First-principles data

With GGA-PBEsol, we obtain for LiBGeO4 in I-4, tetragonal ((001) biaxial strain, ε∥ = +2.4%, ε⊥ = 0) an electron effective mass m* of 0.58 m_e.
With GGA-PBE, we obtain for Al3BiO6 in R3, rhombohedral an electron effective mass m* of 0.63 m_e.